First-principles data

* CaHoV2O6 (space group Pc): r²SCAN+U min. optical phonon freq. 92 cm⁻¹
* HfTiZnN (space group P63mc, #186): r²SCAN, for the best-conducting or the mean polarisation (remark: above a zero of ε1 at 0.69 eV that is too damped to count) lowest plasmon resonance energy (max-conductivity or avg. polarization) 6.78 eV
* LaMg2Ga4 (space group Immm), (015) surface: r2SCAN meta-GGA workfunction 3.75 eV
* PtCrSbO6 (space group P42nm, #102): r²SCAN+U compression modulus 236 GPa